Compound  Space group  Functional  Computed direct band gap [eV]
yttrium gold indium selenide YAu2InSe5  P-1, no. 2  r2SCAN+rVV10  0.76
scandium indium oxide ScIn3O6  R-3, no. 148  DFT (r2SCAN)  2.73